Calculated properties

Within r2SCAN+rVV10, the reaction PH2C(CH3)3(g) → PHC(CH3)3* + H* (dissociative adsorption; PHC(CH3)3 goes to the In atom and H to the P atom) at two top atoms that face each other across a trough (bare In and bare P) on clean (110) InP (in-plane supercell area of 1.47 nm²) is found to have a zero-point vibrational energy (ZPVE) correction to the barrier from the adsorbed state of -0.11 eV, a zero-point correction to ETS − E(separated reactants) of -0.09 eV, a zero-point correction to the adsorption energy of the unreacted molecule of 0.02 eV and a zero-point energy correction to ΔE_rxn (separated reactants → product) of -0.02 eV.
The reaction NH2(g) + H* → NH3(g) (abstraction by a radical) at a surface N atom on H-covered AlN(000-1) (3/4 of top-layer atoms capped by H, 1.00 nm² supercell) was studied in r2SCAN+rVV10, where its zero-point vibrational energy (ZPVE) correction to the barrier from the adsorbed state equals -0.16 eV, its zero-point correction to ETS − E(separated reactants) equals -0.02 eV, its zero-point correction to the adsorption energy of the unreacted molecule equals 0.14 eV and its reaction zero-point energy change ΔZPE (infinitely separated reactants to infinitely separated products) equals 0.10 eV.
The reaction H2(g) + F* → H* + HF(g) (exchange with a surface group; the two bonds swap partners) at a surface Ge atom on F-covered Ge(001)-2×1 (2.56 nm² cell) was studied in r2SCAN+rVV10, where its ZPE contribution to the surface reaction barrier Ea, referenced to the adsorbed reactant equals 0.00 eV, its zero-point vibrational contribution to the energy of the activated complex, relative to the separated reactants equals 0.08 eV, its zero-point correction to E_ads before reaction equals 0.08 eV and its change in the reaction energy on including ZPE, for separated reactants going to separated products equals 0.12 eV.
The reaction H* + H* → H2(g) (recombinative desorption) at two top atoms that face each other across a trough (In-H and N-H) on otherwise adsorbate-free InN(10-10) surface (A = 1.61 nm² per surface cell) was studied in r2SCAN+rVV10, where its ΔE_ZPE of activation equals -0.09 eV and its change in zero-point energy on reaction to the separated products equals -0.19 eV.
The etch step (*O)SiCl3 + HCl(g) + H2O(g) → *OH + H2O(g) + SiCl4(g) (HCl breaking the last Si-O back bond, with H2O as the proton's relay; once the site has reacted with 2 HCl) on Cl-terminated α-cristobalite SiO2(101) (4.9 Cl nm⁻²) (simulation cell of 1.63 nm²) was studied in r2SCAN+rVV10, where its zero-point contribution to the activation barrier measured from the adsorbed reactant equals 0.05 eV, its zero-point energy difference, transition state minus isolated reactants equals 0.21 eV, its ΔZPE for co-adsorption of both molecules prior to reaction equals 0.16 eV and its ZPVE term in ΔEr (sep. reactants → sep. products) equals 0.12 eV.
The reaction O-H* + ZnEt2 → O-ZnEt* + C2H6 (first ligand exchange) on amorphous HfO2 with 6.7×10¹⁴ OH/cm² (A = 1.19 nm² per surface cell) was studied in r2SCAN+rVV10 (remark: one patch of a glass that a learned potential made), where its ZPE contribution to the surface reaction barrier Ea, referenced to the adsorbed reactant equals -0.10 eV, its zero-point vibrational contribution to the energy of the activated complex, relative to the separated reactants equals -0.08 eV, its zero-point correction to E_ads before reaction equals 0.03 eV and its change in the reaction energy on including ZPE, for separated reactants going to separated products equals 0.03 eV.
Within r2SCAN+rVV10, the reaction CH3* + H* → CH4(g) (recombinative desorption) at two bonded surface atoms (In-CH3 and As-H) on otherwise adsorbate-free InAs(110) surface (A = 1.57 nm² per surface cell) is found to have a ΔE_ZPE of activation of -0.07 eV and a change in zero-point energy on reaction to the separated products of 0.05 eV.
Within r2SCAN+rVV10, the ligand transfer F* + SiBr4 → Br* + SiFBr3, which hands Br to a top In atom (originally bonded to 3 O and 3 F) on fluorinated In2O3(111) surface of the bixbyite phase at a F coverage of 3.4 nm⁻² (surface area of 1.78 nm² per cell) (remark: the reagent may bind far more strongly at the surface's O) is found to have a zero-point energy contribution to the activation energy from the adsorbed state of -0.02 eV and a ΔZPE of adsorption before reaction of 0.03 eV.
Within r2SCAN+rVV10, the etch step *RuO + *F → RuOF(g) (the Ru is an adatom, and takes F from the terrace) on Ru(10-10) with 1.1 F per nm² on its terrace (0.92 nm² cell) (remark: its electronic state is in doubt; r2SCAN+rVV10's magnetism here may be an artefact) is found to have a ZPE correction to Ea of -0.01 eV.
The etch step (*Si)(*SiH)2Si(NH2) + H2O(g) → (*Si)(*SiH)Si(NH2)(OH) + *SiH2 (H2O breaking the Si-Si chain bond) on Si(110), with one H on each top Si atom (1.25 nm² cell) was studied in r2SCAN+rVV10, where its zero-point contribution to the activation barrier measured from the adsorbed reactant equals -0.11 eV, its zero-point energy difference, transition state minus isolated reactants equals -0.03 eV, its ΔZPE for reactant adsorption equals 0.08 eV and its change in zero-point energy from the separated reactants to the product equals 0.07 eV.
The reaction N-Ti(NMe2)3* + NH3 + NH3 → N-Ti(NH2)(NMe2)2* + HNMe2 + NH3 (co-reactant's ligand exchange; following N-H* + Ti(NMe2)4 → N-Ti(NMe2)3* + HNMe2; the grafted Ti is bonded to one NH of the surface) on β-Si3N4(0001) with NH2 at 6.0 × 10¹⁴ cm⁻² and NH at 6.0 × 10¹⁴ cm⁻² (in-plane supercell area of 1.50 nm²) was studied in r2SCAN+rVV10, where its zero-point vibrational energy (ZPVE) correction to the barrier from the adsorbed state equals -0.11 eV, its zero-point correction to ETS − E(separated reactants) equals 0.08 eV, its zero-point correction to the co-adsorption energy of both molecules before reaction equals 0.20 eV and its reaction zero-point energy change ΔZPE (infinitely separated reactants to infinitely separated products) equals 0.07 eV.
The ligand transfer F* + CH3OH → OCH3* + HF, which hands OCH3 to a top Zn atom (originally bonded to 4 F and 1 O) on fluorinated (10-10)-oriented wurtzite ZnO, fluorine areal density 11.9×10¹⁴ cm⁻² (surface area of 1.34 nm² per cell) was studied in r2SCAN+rVV10 (remark: the surface is metastable, as it has a lower form), where its zero-point energy contribution to the activation energy from the adsorbed state equals -0.08 eV, its zero-point contribution to the energy of the transition state above the separated reactants equals 0.00 eV, its ΔZPE of adsorption before reaction equals 0.08 eV and its zero-point correction to ΔEr, non-interacting reactants to non-interacting products equals -0.06 eV.
The reaction O-H* + TiCl4 → O-TiCl3* + HCl (first ligand exchange) on hydroxylated (110) face of rutile SnO2 with 4.7 terminal OH and 4.7 bridging OH per nm² (A = 1.29 nm² per surface cell) was studied in r2SCAN+rVV10 (remark: sensitive to the slab's thickness; the saddle may be that of another motion), where its ΔE_ZPE of the barrier from an intermediate equals -0.11 eV and its zero-point vibrational contribution to the energy of the activated complex, relative to the separated reactants equals -0.09 eV.
The etch step (*N)(*O)2Si(NH2) + HF(g) → (*O)2SiF(NH2) + *NH (HF breaking the Si-N back bond, with a neighbouring group of the surface as the proton's relay) on a-Si2N2O with coverages of 1.7 nm⁻² for NH2, 3.4 nm⁻² for OH and 3.4 nm⁻² for NH (reacting Si: initial d(Si-O) = 1.63, 1.64 Å, d(Si-N) = 1.71, 1.72 Å, 1.72 Å bond broken, 1.18 nm² supercell) was studied in r2SCAN+rVV10 (remark: one patch of a glass that a learned potential made; one site of one small amorphous model; the saddle covers only part of the step; the surface is metastable, as it has a lower form), where its zero-point contribution to the activation barrier measured from the adsorbed reactant equals -0.11 eV and its zero-point energy difference, transition state minus isolated reactants equals -0.02 eV.
Within r2SCAN+rVV10, the reaction SiH2Cl* → SiH2* + Cl* (decomposition of an adsorbed fragment; the group's Cl moves to a surface Si atom that is three or more bonds from its site, and its Si atom bonds to a surface Si atom that is two bonds from its site) at the two atoms of one dimer (Si-SiH2Cl and Si-Cl) on otherwise clean Si(001)-2×1, with one P atom just under the site (2.36 nm² cell) (remark: the reference surface relaxed to a lower form) is found to have a zero-point correction to the activation barrier, from the start of the path of -0.01 eV.
The ligand transfer F* + WCl6 → Cl* + WFCl5, which hands Cl to a top Hf atom (originally bonded to 6 F) on HfF4(100) slab (surface area of 1.52 nm² per cell) was studied in r2SCAN+rVV10, where its zero-point energy contribution to the activation energy from the adsorbed state equals 0.00 eV, its zero-point contribution to the energy of the transition state above the separated reactants equals 0.03 eV, its ΔZPE of adsorption before reaction equals 0.03 eV and its zero-point correction to ΔEr, non-interacting reactants to non-interacting products equals 0.00 eV.